Simulation summary

Calculations on an In atom (bonded to 6 O; 2.67 Å from the defect) at an O vacancy holding two H (charge +2; as one H on metal and a hydroxyl; the missing O was bonded to 3 In; nearest metals In at 2.0 Å, In at 2.3 Å, In at 2.7 Å, Zn at 2.8 Å and In at 3.5 Å) in a-In-Zn-O (cation ratio In:Zn = 5:1) with r²SCAN (remark: such values missed their lab check, which had only other elements; a learned potential made the glass) yield an indium-115 quadrupolar coupling C_Q of -274 MHz and a quadrupolar asymmetry parameter ηQ of 0.36.

With r²SCAN, we obtain for an In atom (bonded to 5 O; 3.34 Å from the defect) at an O vacancy holding one H (charge +1; as H on metal; the missing O was bonded to 3 In; nearest metals In at 1.7 Å, In at 2.0 Å, In at 3.3 Å, Zn at 3.5 Å and In at 3.6 Å) in a-In-Zn-O (cation ratio In:Zn = 2:1) (remark: such values missed their lab check, which had only other elements; a learned potential made the glass; includes a lasting rearrangement of the glass) an indium-115 quadrupolar coupling C_Q of -214 MHz and a quadrupolar asymmetry parameter ηQ of 0.30.

Calculations on an In atom (bonded to 6 O; 3.71 Å from the defect) at an O vacancy (charge +2; the missing O was bonded to 4 In; nearest metals In at 2.2 Å, In at 2.6 Å, In at 2.7 Å, In at 2.8 Å and In at 3.6 Å) in amorphous In2O3 with LAK on r2SCAN geometries (remark: such values missed their lab check, which had only other elements; a learned potential made the glass; includes a lasting rearrangement of the glass) yield an indium-115 quadrupolar coupling C_Q of 273 MHz.

Calculations on an In atom (bonded to 6 O at 2.07 to 2.55 Å) in a-In-Ga-O (cation ratio In:Ga = 2:1) (defect-free quenched configuration #7) with HSE06 on r2SCAN geometries (remark: such values missed their lab check, which had only other elements; a learned potential made the glass) yield an indium-115 quadrupolar coupling C_Q of -296 MHz.

With HSE06 on r2SCAN geometries, we obtain for an In atom (bonded to 5 O; to 6 O without the defect; 2.41 Å from the defect) at an O vacancy (charge 0; the missing O was bonded to 2 In, 1 Ga and 1 Zn; nearest metals Zn at 1.7 Å, Ga at 2.0 Å, In at 2.4 Å, In at 2.6 Å and Ga at 3.2 Å) in amorphous mixed oxide of indium, gallium and zinc in the atomic proportions 4:1:1 (remark: such values missed their lab check, which had only other elements; a learned potential made the glass) an indium-115 quadrupolar coupling C_Q of -168 MHz.

With LAK on r2SCAN geometries, we obtain for an In atom (bonded to 5 O; 2.76 Å from the defect) at an O vacancy holding two H (charge +2; as one H on metal and a hydroxyl; the missing O was bonded to 3 In and 1 Zn; nearest metals Zn at 1.8 Å, In at 2.2 Å, In at 2.3 Å, In at 2.8 Å and In at 3.0 Å) in amorphous In-Zn oxide (In:Zn = 1:1) (remark: such values missed their lab check, which had only other elements; a learned potential made the glass) an indium-115 quadrupolar coupling C_Q of 207 MHz.

Calculations on an In atom (bonded to 6 O; 3.59 Å from the defect) at an O vacancy holding one H (charge +1; as H on metal; the missing O was bonded to 2 In and 1 Ga; nearest metals Ga at 1.8 Å, In at 2.1 Å, In at 2.6 Å, In at 3.2 Å and In at 3.7 Å) in amorphous mixed oxide of indium, gallium and zinc in the atomic proportions 3:1:1 with r²SCAN (remark: such values missed their lab check, which had only other elements; a learned potential made the glass) yield an indium-115 quadrupolar coupling C_Q of -78 MHz and a quadrupolar asymmetry parameter ηQ of 0.86.

With LAK on r2SCAN geometries, we obtain for an In atom (bonded to 5 O; 3.91 Å from the defect) at interstitial H (charge +1; as a hydroxyl; nearest metals In at 2.4 Å, In at 2.6 Å, In at 2.6 Å, In at 2.8 Å and In at 2.9 Å) in a-In-Ga-O (cation ratio In:Ga = 3:1) (remark: such values missed their lab check, which had only other elements; a learned potential made the glass) an indium-115 quadrupolar coupling C_Q of 258 MHz.

Calculations on an In atom (bonded to 5 O; to 6 O without the defect; 2.18 Å from the defect) at an O vacancy (charge 0; the missing O was bonded to 3 In and 1 Ga; nearest metals Ga at 1.5 Å, In at 2.2 Å, In at 2.2 Å, In at 2.8 Å and In at 3.6 Å) in amorphous mixed oxide of indium, gallium and zinc in the atomic proportions 10:1:1 with HSE06 on r2SCAN geometries (remark: such values missed their lab check, which had only other elements; a learned potential made the glass; the structure isn't a minimum in HSE06; includes a lasting rearrangement of the glass) yield an indium-115 quadrupolar coupling C_Q of -216 MHz.

Calculations on an In atom (bonded to 6 O at 2.16 to 2.28 Å) in amorphous mixed oxide of indium, gallium and zinc in the atomic proportions 2:3:1 (defect-free quenched configuration #3) with r²SCAN (remark: such values missed their lab check, which had only other elements; a learned potential made the glass; the sign means little, as η is near 1) yield an indium-115 quadrupolar coupling C_Q of 155 MHz and a quadrupolar asymmetry parameter ηQ of 0.99.